{"compound": "Al₂Ga₂In₂SbAs₅", "space_group": "C2", "method": "revPBE+D3(BJ)", "remark": "doubtful: it includes the strain energy of another functional's geometry", "ΔH_mix relative to InGaAlSb₃ (Imm2) and InGaAlAs₃ (Imm2) [meV per atom]": 13.73}